When a freestanding sheet of InScSe3 (#156) (1 layer) is calculated with optB88-vdW (remark: doubtful), the electron affinity is 4.2 eV.